First-principles data

| crystal | symmetry | system | method | surface energy [J/m²] |
|---|---|---|---|---|
| (010) SnAu2SrSe4 surface | C222_1 | - | r2SCAN | 0.3 |
| (100) AlGd3O surface | Pm-3m | - | r2SCAN | 1.1 |
| (101) OsNdGeSi2 surface | I4mm | - | r2SCAN | 1.5 |
| Ac2GaAlO6 | P4/mmm | (111) surface | r2SCAN | 1.6 |
| (100) C4N4S3 surface | Pbcn | - | r²SCAN+rVV10 | 0.1 |
| (112) SnGe4Si5 surface | I-4 | - | r2SCAN | 1.3 |
| (010) Be3Se2S surface | Imm2 | - | r²SCAN+rVV10 | 0.7 |
| (114) Zn2CuRhSb2 surface | I-42d | - | r²SCAN+rVV10 | 1.1 |
| (210) In2AgZrTh4 surface | I4/mcm | - | r2SCAN | 1.2 |
| (111) Sn2Ru8Ta3Sc3 surface | Pm-3m | - | r²SCAN+rVV10 | 2.9 |
| (11-1) Pd7BaClF15 surface | Pm | - | r2SCAN | 0.6 |
| (11-1) TcNaO3 surface | P2_1/m | - | r2SCAN | 0.7 |